Computed values

With LAK on r2SCAN geometries, we obtain for a Ga atom (bonded to 5 O; to 4 O without the defect; 3.65 Å from the defect) at an O vacancy holding one H (charge -1; as H on metal; the missing O was bonded to 1 In, 1 Ga and 2 Zn; nearest metals Ga at 1.2 Å, Ga at 1.7 Å, Ga at 2.8 Å, Zn at 3.0 Å and In at 3.3 Å) in InGaZnO4 quenched into the amorphous state at 3 K ps⁻¹ (remark: such values missed their lab check; a learned potential made the glass; it may ionize in a larger cell; metals trap two of the electrons, and in HSE06 such forms are almost never as stable as charge +1) a quadrupole coupling C_Q of ⁷¹Ga of 18.0 MHz.